We ran SevenNet-l3i5 (machine-learned potential) on ordered InSb<sub>0.5</sub>P<sub>0.5</sub> (P-4m2) and found that its heat of formation is -0.16 eV/atom. We ran PET-OMat-S (machine-learned potential) on Fe<sub>2</sub>CoNi (P4/mmm) and found that its cell volume per atom is 10.4 Å³ per atom. We ran DFT-LDA on CoMnNi (P3m1) (constrained to the CoPtNi lattice) and found that its DOS within ~0.2 eV of E<sub>F</sub> is 2.204 states/eV per atom, its Fermi velocity averaged over the Fermi surface is 1.628 10⁵ m/s, its spin polarization P close to the Fermi level is -10.62 % and its maximum site-projected spin moment is 1.745 μB. We ran r2SCAN+rVV10 on TlBiMo2O6 (Pmm2) (+3% biaxial strain in the (100) plane) and found that its cell volume per atom is 13.5 Å³ per atom.